Computed values

Calculations on As_Al in InAl₇N₈ (indium aluminum nitride) [Cm, No. 8] (alloy with ordered site occupancy, 2a crystallographic site with 4 adjacent nitrogen atoms, 1.91 Å away on average) with DD-RSH-CAM yield a distance between As and its nearest neighbor N in the -2 charge state of 1.98 Å and an arsenic displacement from the lattice site in the -2 charge state of 0.55 Å.
Calculations on Asᵢ in alpha-Si₃N₄ with DD-RSH-CAM yield a distance between As and its nearest neighbor N in the +3 charge state of 1.92 Å, a distance between As and its nearest neighbor N in the +2 charge state of 1.93 Å, a distance between As and its nearest neighbor N in the +1 charge state of 1.97 Å, a distance between As and its nearest neighbor N in the 0 charge state of 1.98 Å, a distance between As and its nearest neighbor N in the -1 charge state of 2.01 Å and a distance between As and its nearest neighbor N in the -2 charge state of 2.53 Å.
With DFT-r2SCAN, we obtain for As_O in sinoite (Si₂ON₂) a distance between As and its nearest neighbor N in the +3 charge state of 2.14 Å, an arsenic displacement from the lattice site in the +3 charge state of 2.05 Å, a distance between As and its nearest neighbor N in the +2 charge state of 2.22 Å, an arsenic displacement from the lattice site in the +2 charge state of 1.33 Å, a distance between As and its nearest neighbor Si in the 0 charge state of 2.25 Å and an arsenic displacement from the lattice site in the 0 charge state of 1.03 Å.
With DD-RSH-CAM, we obtain for interstitial As in ScAl7N8 [Cm] (an ordered alloy) a distance between As and its nearest neighbor N in the +5 charge state of 1.78 Å, a distance between As and its nearest neighbor N in the +3 charge state of 1.82 Å, a distance between As and its nearest neighbor N in the +1 charge state of 1.73 Å, a distance between As and its nearest neighbor N in the 0 charge state of 1.79 Å and a distance between As and its nearest neighbor N in the -1 charge state of 1.89 Å.
Calculations on As_B in Al₇BN₈ [Cm, No. 8] (atomically ordered alloy) with DFT-HSE06 (remark: this charge state isn't settled) yield a distance between As and its nearest neighbor N in the -4 charge state of 1.97 Å and an arsenic displacement from the lattice site in the -4 charge state of 0.21 Å.
With DFT-r2SCAN, we obtain for interstitial As in wurtzite AlN [P63mc] (remark: the guest may have taken a host atom's site; this charge state isn't settled) a distance between As and its nearest neighbor N in the +5 charge state of 1.75 Å.
Calculations on Asᵢ in Si₂CN₄ [Aea2, No. 41] with DFT-r2SCAN yield a distance between As and its nearest neighbor N in the +3 charge state of 2.01 Å, a distance between As and its nearest neighbor N in the +2 charge state of 2.05 Å, a distance between As and its nearest neighbor N in the +1 charge state of 1.90 Å, a distance between As and its nearest neighbor C in the 0 charge state of 1.91 Å, a distance between As and its nearest neighbor C in the -1 charge state of 1.94 Å and a distance between As and its nearest neighbor C in the -2 charge state of 1.98 Å.
With DFT-HSE06, we obtain for As on Ga's site in wurtzite GaN [P63mc] (remark: this charge state isn't settled) a distance between As and its nearest neighbor N in the +2 charge state of 1.83 Å, an arsenic displacement from the lattice site in the +2 charge state of 0.01 Å, a distance between As and its nearest neighbor N in the 0 charge state of 1.92 Å and an arsenic displacement from the lattice site in the 0 charge state of 0.00 Å.